Simulation summary

Sc-Ni-Zn compound ScNi4Zn (F-43m, No. 216), neutral Zn_Ni defect, 24-atom cell by HSE12 -> electronic density of states near the Fermi level (within about 0.4 eV) 0.342 states/eV per atom
kesterite Cu2ZnGeS4 (I-4), Re substituting for Cu (site 1 of 2), 1 in 10 by r2SCAN meta-GGA -> theoretical largest gap near EF 0.432 eV, theoretical ε(lowest unoccupied) − ε(highest occupied) 0.000 eV [experiment: undoped Cu2ZnGeS4 (kesterite, I-4): band gap 1.85 eV (direct)]
PbO (P63mc), sheet, 2 layers by DFT-LDA (remark: doubtful) -> E_vac − E_CBM 2.76 eV
CsLaTe2 (cesium lanthanum telluride) (R-3m, No. 166), (11-20) facet, 7.0 Å film by r²SCAN+D3(BJ)-ATM -> specific surface energy 0.55 J/m^2
(110)-oriented La2STe2 surface (Cmc21, No. 36), 8.7 Å film by PBEsol+D3(BJ) -> E_vac − E_CBM 3.79 eV
V4Rh (C2/m), (001) surface, 7.9 Å film by HISS -> work function 3.92 eV
WTi3GeSi7 (P2, No. 3), neutral V_Ti defect (next to 10 Si, 2 Ti and 2 W), 36-atom cell, from the pure elements by HSE06 hybrid DFT (remark: doubtful: it includes the strain energy of another functional's geometry) -> formation enthalpy 4.01 eV
Ga2In2As3Sb (Pmm2, No. 25), Ge_Ga defect (next to 4 As), 1 in 8 by WC (remark: doubtful: it includes the strain energy of another functional's geometry) -> ΔE_sub 0.86 eV